Q: What does Tersoff (force field) give for Si7C in P-43m (+3% uniaxial strain along [001])?
A: The strain energy is 5.799 meV atom⁻¹ and the uniaxial stress σ (positive in tension) is 3.716 GPa.

Q: What does PBE give for an atomically thin sheet of BiSb₃Se₂Te₄ (-0.8% uniaxial strain in its plane, at right angles to a shortest lattice vector)?
A: The strain energy is 0.374 meV atom⁻¹ and the 2D uniaxial stress σ (positive in tension) is -0.484 N/m.

Q: What does MACE-MPA-0 (machine-learned potential) give for Cd4Zn2SSe5 in P3m1 (-1.5% biaxial strain in the (0001) plane)?
A: The strain energy is 3.299 meV atom⁻¹ and the average in-plane stress (tensile positive) is -1.314 GPa.

Task: estimate the PET-OMAD-S (machine-learned potential) result for Ga₆AlAs₇ in R3m, rhombohedral (+3% uniaxial strain along [1-100], other dimensions held).
Answer: strain energy 7.448 meV atom⁻¹ and uniaxial stress σ (positive in tension) 3.406 GPa

Task: estimate the PBEsol result for Ga₈P₃As₃Sb₂ in Pm, monoclinic (+3.6% shear strain between [001] and [010]).
Answer: strain energy 3.132 meV atom⁻¹ and shear stress τ 1.204 GPa

Task: estimate the PBE result for Ru3PtRh2 in P3m1 (-1% biaxial strain in the (0001) plane) (remark: doubtful: it includes the strain energy of another functional's geometry).
Answer: strain energy 27.20 meV atom⁻¹

Task: estimate the rev-vdW-DF2 result for ZrTiS₃Se in P3m1, trigonal (+5.4% shear strain between [1-100] and [0001]).
Answer: strain energy 2.560 meV atom⁻¹ and shear stress τ 0.739 GPa

Task: estimate the r2SCAN result for Ga₂AlP₃ in I-4m2, tetragonal (-2.4% biaxial strain in the (001) plane, other dimensions held).
Answer: strain energy 16.48 meV atom⁻¹ and average in-plane stress (tensile positive) -5.519 GPa

Q: What does PBE give for HfNbO₄ in I4₁/amd, tetragonal (+1.5% biaxial strain in the (100) plane, other dimensions held)?
A: The strain energy is 8.787 meV atom⁻¹ and the average in-plane stress (tensile positive) is 8.869 GPa.

Task: estimate the PBE result for MgCdSTe in P3m1, trigonal (+1% biaxial strain in the (0001) plane).
Answer: strain energy 1.112 meV atom⁻¹ and average in-plane stress (tensile positive) 0.685 GPa

Task: estimate the PBE result for SiO₂ in I4₁/amd, tetragonal (-1.6% uniaxial strain along [100]).
Answer: strain energy 3.018 meV atom⁻¹ and uniaxial stress σ (positive in tension) -6.599 GPa

Q: What does PET-OMat-S (machine-learned potential) give for SmSbTe in P4/nmm, tetragonal (+2.25% shear strain between [110] and [001])?
A: The strain energy is 1.336 meV atom⁻¹ and the shear stress τ is 0.652 GPa.

Q: What does PBEsol give for NbP in I4₁md, tetragonal (-0.75% biaxial strain in the (100) plane)?
A: The strain energy is 1.903 meV atom⁻¹ and the average in-plane stress (tensile positive) is -2.507 GPa.

Q: What does GFN1-xTB (tight binding) give for Ga₃AlP₃As in Cm, monoclinic (-1.5% biaxial strain in the (001) plane)?
A: The strain energy is 3.736 meV atom⁻¹ and the average in-plane stress (tensile positive) is -1.804 GPa.

Q: What does PBE give for MgCu2Se2 in P-4m2 (+1% uniaxial strain along [100], other dimensions held)?
A: The strain energy is 0.474 meV atom⁻¹ and the uniaxial stress σ (positive in tension) is 0.888 GPa.

Task: estimate the SevenNet-l3i5+D3(BJ) (machine-learned potential) result for Ga₆SeS₅ in Cm, monoclinic (+3% biaxial strain in the (100) plane, other dimensions held).
Answer: strain energy 11.26 meV atom⁻¹ and average in-plane stress (tensile positive) 2.511 GPa

Task: estimate the PET-OMat-S (machine-learned potential) result for Si₂GeSn in P-4m2, tetragonal (+2.4% biaxial strain in the (001) plane).
Answer: strain energy 9.266 meV atom⁻¹ and average in-plane stress (tensile positive) 2.434 GPa

Task: estimate the LAK result for In₅N₂As₃ in C2, monoclinic (-0.5% biaxial strain in the (001) plane).
Answer: strain energy 0.609 meV atom⁻¹ and average in-plane stress (tensile positive) -0.635 GPa

Q: What does PET-OMAD-S (machine-learned potential) give for TaNbW₂Mo₂ in Amm2, orthorhombic (+1% uniaxial strain along [010])?
A: The strain energy is 1.001 meV atom⁻¹ and the uniaxial stress σ (positive in tension) is 2.049 GPa.

Q: What does SevenNet-0 (machine-learned potential) give for TiWC in P3m1 (-2% biaxial strain in the (10-10) plane)?
A: The strain energy is 13.33 meV atom⁻¹ and the average in-plane stress (tensile positive) is -8.314 GPa.

Q: What does CHGNet 0.3.0 (machine-learned potential) give for LaRu₂P₂ in I4/mmm, tetragonal (-1.2% biaxial strain in the (110) plane)?
A: The strain energy is 1.981 meV atom⁻¹ and the average in-plane stress (tensile positive) is -1.609 GPa.

Task: estimate the PET-OMAD-S (machine-learned potential) result for Sn₅Si₇ in Cm, monoclinic (+2% biaxial strain in the (001) plane, other dimensions held).
Answer: strain energy 8.903 meV atom⁻¹ and average in-plane stress (tensile positive) 2.677 GPa

Q: What does CHGNet 0.3.0+D3(BJ) (machine-learned potential) give for ferroelectric orthorhombic HfO₂ (+3% uniaxial strain along [100], other dimensions held)?
A: The strain energy is 7.576 meV atom⁻¹ and the uniaxial stress σ (positive in tension) is 6.254 GPa.

Task: estimate the SevenNet-0 (machine-learned potential) result for TiCo₂Al in P4/mmm, tetragonal (-4.5% uniaxial strain along [001], other dimensions held).
Answer: strain energy 19.35 meV atom⁻¹ and uniaxial stress σ (positive in tension) -11.10 GPa